Simulation summary

Crystal	Space group	System	Functional	Work function [eV]
Mn6Fe7	P-1	(110) facet	DFT (r2SCAN)	3.82